DFT results

[DFT (PBE)] Ru₅Ni intermetallic [P3̄m1]: formation energy from the elements = 0.05 eV atom⁻¹